Computed values

CuBa2Si2O7 (P-42_1m, no. 113) | r²SCAN | net magnetization: 0.00 μB/atom
Co3O2F4 (P2_1/c, no. 14), at 600 K | r2SCAN+U | median heat-carrier MFP: 7.3 nm | median vg of heat-carrying phonons: 3.1 km s⁻¹ | median lifetime of the phonons responsible for heat conduction: 2.2 ps